DFT results

HfMn2Pd9 (P4/mmm) by r2SCAN => log-log slope of magnetic moment versus volume 0.13, bulk modulus 168 GPa